Calculated properties

ωB97M-V/SMD//B3LYP-D4 run on aqueous cleavage of the Si-Si bond of SiH(OSiH3)(SiH3)-SiH3 (a cluster model of silicon's native oxide) by water (helped by H3PO4), 3 additional explicit water molecules, 1 M etchant, associative mechanism (remark: this method missed its lab check) finished: electronic energy of the entrance-channel complex relative to the separated-reactant asymptote = -37.3 kJ mol⁻¹, TS1 electronic energy relative to infinitely separated reactants (Si-O bond forming, H transferring) = 52.0 kJ mol⁻¹, Eel(INT1, adduct) − Eel(separated reactants) = 35.7 kJ mol⁻¹, electronic energy of TS2 (Si–Si bond cleavage) relative to separated reactants = 58.8 kJ mol⁻¹, electronic energy of the second intermediate (bond cleaved, new group on the central atom) relative to the separated reactants = 48.9 kJ mol⁻¹, electronic energy change from the separate reactants to transition state 3 (2 hydrogen transfers) = 59.2 kJ mol⁻¹
harmonic transition-state theory on optB88-vdW//rev-vdW-DF2 run on HfH(NH)F* → Hf(NH)F* + H* on Hf/N-terminated HfN(100) (remark: the same calculation in rev-vdW-DF2 missed its lab check on barriers) finished: log10 of the forward rate constant in s⁻¹ at 200 °C = 4.6, log10 of the forward rate constant in s⁻¹ at 300 °C = 6.0, log10 of the forward rate constant in s⁻¹ at 400 °C = 7.0, log10 of the reverse rate constant in s⁻¹ at 300 °C, per site at unit coverages = 9.0
rev-vdW-DF2 run on ferromagnetic Ni(100) slab with one Si-for-Ni substitution 3.4 Å below the surface finished: Δz of Si from the topmost clean-surface atoms (positive outward) = -3.46 Å, Si offset from the lattice site = 0.01 Å, Si–Ni nearest-neighbour distance = 2.45 Å, Bader net atomic charge Q(Si) = 0.47 e, magnetic moment change of the slab = -2.8 Bohr magnetons, maximum relaxation distance of any host atom = 0.02 Å
PBEsol on rescaled r2SCAN geometries run on NiSi2 (space group No. 225), O interstitial defect (O(i)), p(O2) = 1 bar, compound formation neglected (remark: not checked against measurements; beyond the dilute limit, so only a formal value) finished: common logarithm of the equilibrium O-to-host atom ratio in solid solution at 100 °C = 8.9, common logarithm of the equilibrium O-to-host atom ratio in solid solution at 400 °C = 3.1, common logarithm of the equilibrium O-to-host atom ratio in solid solution at 800 °C = 0.5
HSE06 run on HfO4Zr (space group No. 7), Hf-site Zn (Zn(Hf)), polar orthorhombic phase, Hf and Zr in alternate (001) planes, charge -1, spin 1/2, about C1 symmetry, nucleus: Hf with 7 O at 2.02 to 2.26 Å, 2.26 Å from the atom with the most spin (remark: this charge is never the stable one; the isotropic part lacks core polarization) finished: A_iso(¹⁷⁷Hf) = -15.2 MHz, ¹⁷⁷Hf dipolar HFC A_dip (A∥ = A_iso + 2A_dip) = -0.68 MHz
r2SCAN run on wurtzite GaN (space group No. 186), Si-Mn pair (Si(Ga)–Mn(Ga)), charge 0, Cs symmetry, atom: the defect's Si, with 4 N as neighbours finished: single-atom spring constant k_max along the stiffest direction with all other atoms clamped = 32.6 eV/Å², second-largest eigenvalue of the single-atom Hessian (all other atoms frozen) = 29.5 eV/Å², smallest eigenvalue of the on-site force-constant matrix with all other atoms held fixed = 28.0 eV/Å²
r2SCAN on HSE06 geometries run on β-N4Si3, Si-Si pair (Si(N)–Si(N)), charge +1, spin 1/2, on the N site with 3 Si at a mean 1.73 Å and the N site with 3 Si at a mean 1.73 Å, about C3 symmetry, nucleus: Si with 4 Si at 2.20 to 2.43 Å, part of the defect, 2.43 Å from the atom with the most spin (remark: this charge is never the stable one) finished: spin-up minus spin-down electron count in the atom's Voronoi cell = 0.299 electrons
r2SCAN with HSE06 band edges run on HfO2 (space group P42/nmc), Li on Hf's site, in the growth that favours it most, with chemical potentials relative to the elements of -2.84 eV for Li and -9.07 eV for Hf (remark: not converged with the cell's size; not checked against measurements) finished: formation energy (charge +2, Fermi level at VBM) = 1.83 eV, formation energy (charge +1, Fermi level at VBM) = 2.59 eV, formation energy (charge 0, Fermi level at VBM) = 4.59 eV, formation energy (charge -1, Fermi level at VBM) = 5.57 eV, formation energy (charge -2, Fermi level at VBM) = 7.70 eV, formation energy (charge -3, Fermi level at VBM) = 8.71 eV